## gamma′-Fe4N in Pm-3m
RPBE results
enthalpy of formation: 0.02 eV atom⁻¹
measured: formation enthalpy = -11.1 kJ/mol (roaldite, 298.15 K)

## cubic Hf3N4 in I-43d
LDA results
enthalpy of formation: -1.95 eV atom⁻¹